First-principles data

According to GGA-PBEsol, LaSH (space group P6_3/mmc) (remark: without LO-TO splitting) has a highest zone-center phonon frequency of 1088 cm-1.

At the PET-OMAD-S+D3(BJ) (machine-learned potential) level, KIrS2 (potassium iridium sulfide) (space group R3m) (uniaxial [0001] strain of +1.5%) shows an energy relative to the unstrained cell of 1.120 meV/atom and a uniaxial stress, positive in tension of 1.236 GPa.

At the LDA level, Cs3SO4Br (space group P-43m) (remark: without LO-TO splitting) shows a highest zone-center phonon frequency of 1011 cm-1.

At the GGA-PBEsol level, Sc2YN3 (space group Pmmn) shows a volume of 12 Å³/atom.